Simulation summary

HISS predicts that the (110) face of Zn₃CrZr₄ (space group P4/mmm, #123) (4.6 Å film) has a calculated E_gap of 0.00 eV.

HSE06 predicts that the (100) surface of CaRu2C2 (space group I4/mmm) (7.5 Å film) has a calculated E_gap of 0.00 eV.

HSEsol+SOC predicts that the (010) face of Ag₂GeTe₃ (space group Cc, #9) (20.0 Å film) has a calculated E_gap of 0.54 eV. When bulk Ag2GeTe3 (phase not stated) is measured, the band gap is 0.25 eV (thermal gap, transport).

HISS+SOC gives the (110) surface of Cs2GeBr6 (space group Fm-3m) (15.1 Å film) a calculated E_gap of 2.56 eV.